First-principles data

crystal, space group, functional, mean distance from Th to its 8 nearest neighbours [Å]
monoclinic ThSe2Cl2, #12, r2SCAN+D3(BJ), 2.891